{"compound": "monoclinic PtPdSi2", "space_group": "P2_1/m, No. 11", "system": "-1.5% uniaxial strain along [100], other dimensions held", "method": "PBEsol", "theoretical band gap [eV]": 0.00}